Simulation summary

pristine Co(0001), ordered monolayer of the carboxylic acid C12H24O2 (R-COOH → RCOO* + ½ H2, R = undecyl), grafting density 3.81 molecules/nm², 1 per simulation cell / optB88-vdW on rev-vdW-DF2 geometries (remark: this kind of calculation missed its lab check; such changes were mostly too negative; noisy by about 0.05 eV) / WF shift vs. uncoated substrate: -1.25 eV
pristine Cu(100), ordered monolayer of the thiol C4H10S (R-SH → RS* + ½ H2, R = butyl), grafting density 5.26 molecules/nm², 2 per simulation cell / optB88-vdW on rev-vdW-DF2 geometries (remark: this kind of calculation missed its lab check; without the metal adatoms that real thiolates bind; such changes were mostly too negative; noisy by about 0.05 eV) / WF shift vs. uncoated substrate: -1.81 eV
α-cristobalite SiO2(101) with 4.9 Q³ silanols per nm², ordered monolayer of the silanetriol C2H8O3Si (O-H* + R-Si(OH)3 → O-Si(OH)2R* + H2O, R = ethyl), grafting density 4.9 molecules/nm², 2 per simulation cell / BEEF-vdW on rev-vdW-DF2 geometries (remark: this kind of calculation missed its lab check; such changes were mostly too negative; the silanes aren't cross-linked) / Φ_coated − Φ_uncoated (step in E_vac at zero band bending): -0.19 eV
pristine Ru(0001), ordered monolayer of the carboxylic acid C12H24O2 (R-COOH → RCOO* + ½ H2, R = undecyl), grafting density 4.54 molecules/nm², 2 per simulation cell / BEEF-vdW on rev-vdW-DF2 geometries (remark: this kind of calculation missed its lab check; such changes were mostly too negative) / WF shift vs. uncoated substrate: -1.37 eV
bare (0001) surface of α-Al2O3, ordered monolayer of the thiol C11H25NS (R-SH → RS* + H*, R = 11-aminoundecyl, H* on a surface anion), grafting density 2.56 molecules/nm², 1 per simulation cell / BEEF-vdW on rev-vdW-DF2 geometries (remark: this kind of calculation missed its lab check; such changes were mostly too negative) / Φ_coated − Φ_uncoated (step in E_vac at zero band bending): -0.12 eV
pristine Mo(110), ordered monolayer of the thiol C18H38S (R-SH → RS* + ½ H2, R = octadecyl), grafting density 4.09 molecules/nm², 2 per simulation cell / optB88-vdW on rev-vdW-DF2 geometries (remark: this kind of calculation missed its lab check; such changes were mostly too negative; noisy by about 0.05 eV) / WF shift vs. uncoated substrate: -1.93 eV
bare monoclinic WO3(001), ordered monolayer of the phosphonic acid C4H11O3P (R-PO(OH)2 → RPO3H* + H*, R = butyl, H* on a surface anion), 1.84 molecules per nm², 1 per cell / BEEF-vdW on rev-vdW-DF2 geometries (remark: this kind of calculation missed its lab check; such changes were mostly too negative; protons moved, so the layer isn't quite the equation's product) / Φ_coated − Φ_uncoated (step in E_vac at zero band bending): -1.18 eV
TiO2(101) (anatase, clean surface), ordered monolayer of the amine C12H27N (R-NH2 → RNH2*, R = dodecyl), grafting density 2.58 molecules/nm², 1 per simulation cell / rev-vdW-DF2 (remark: this kind of calculation missed its lab check; such changes were mostly too negative) / Φ_coated − Φ_uncoated (step in E_vac at zero band bending): -1.83 eV
pristine m-HfO2(-111), ordered monolayer of the alcohol C8H18O (R-OH → RO* + H*, R = octyl, H* on a surface anion), grafting density 2.29 molecules/nm², 1 per simulation cell / rev-vdW-DF2 (remark: this kind of calculation missed its lab check; such changes were mostly too negative) / Φ_coated − Φ_uncoated (step in E_vac at zero band bending): -0.82 eV
bare Rh(111), ordered monolayer of the thiol C12H26S (R-SH → RS* + ½ H2, R = dodecyl), 4.6 molecules per nm², 2 per cell / rev-vdW-DF2 (remark: this kind of calculation missed its lab check; such changes were mostly too negative) / WF shift vs. uncoated substrate: -1.73 eV
pristine W(110), ordered monolayer of the carboxylic acid C13H26O2 (R-COOH → RCOO* + ½ H2, R = dodecyl), grafting density 4.04 molecules/nm², 2 per simulation cell / r²SCAN+rVV10 on rev-vdW-DF2 geometries (remark: this kind of calculation missed its lab check; such changes were mostly too negative) / WF shift vs. uncoated substrate: -2.23 eV
β-Si3N4(0001) with 6.0 OH and 6.0 NH per nm², ordered monolayer of the silanetriol C4H12O3Si (O-H* + R-Si(OH)3 → O-Si(OH)2R* + H2O, R = butyl), 4 molecules per nm², 2 per cell / r²SCAN+rVV10 on rev-vdW-DF2 geometries (remark: this kind of calculation missed its lab check; such changes were mostly too negative; the silanes aren't cross-linked) / Φ_coated − Φ_uncoated (step in E_vac at zero band bending): -1.64 eV
bare Au(111), ordered monolayer of the thiol C12H10S (R-SH → RS* + ½ H2, R = biphenyl-4-yl), 3.92 molecules per nm², 2 per cell / BEEF-vdW on rev-vdW-DF2 geometries (remark: this kind of calculation missed its lab check; without the metal adatoms that real thiolates bind; such changes were mostly too negative; without the herringbone reconstruction) / WF shift vs. uncoated substrate: -1.14 eV
pristine m-ZrO2(-111), ordered monolayer of the thiol C4H10S (R-SH → RS* + H*, R = butyl, H* on a surface anion), grafting density 2.25 molecules/nm², 1 per simulation cell / r²SCAN+rVV10 on rev-vdW-DF2 geometries (remark: this kind of calculation missed its lab check; such changes were mostly too negative) / Φ_coated − Φ_uncoated (step in E_vac at zero band bending): -0.60 eV
pristine (100) face of TiN, ordered monolayer of the alkyne C14H26 (R-C≡CH → RCC* + ½ H2, R = dodecyl), grafting density 4.48 molecules/nm², 2 per simulation cell / r²SCAN+rVV10 on rev-vdW-DF2 geometries (remark: this kind of calculation missed its lab check; such changes were mostly too negative) / WF shift vs. uncoated substrate: 0.82 eV
bare wurtzite ZnO(10-10), ordered monolayer of the thiol C8H18S (R-SH → RS* + H*, R = octyl, H* on a surface anion), 4.47 molecules per nm², 3 per cell / rev-vdW-DF2 (remark: this kind of calculation missed its lab check; such changes were mostly too negative) / Φ_coated − Φ_uncoated (step in E_vac at zero band bending): -0.69 eV